Simulation summary

DFT-HSE06 run on monoclinic hafnium(IV) oxide, Mg–vacancy defect pair (Mg_Hf–V_O), charge +1, spin 1/2, on the O site with 3 Hf at a mean 2.08 Å, about C1 symmetry, nucleus: Hf with 7 O at 2.04 to 2.26 Å, 4.62 Å from the atom with the most spin (remark: this charge is never the stable one; the isotropic part lacks core polarization) finished: principal ¹⁷⁷Hf hyperfine value (smallest in size) = 1.85 MHz, principal ¹⁷⁷Hf hyperfine value (middle in size) = 1.88 MHz, principal ¹⁷⁷Hf hyperfine value (largest in size) = 4.76 MHz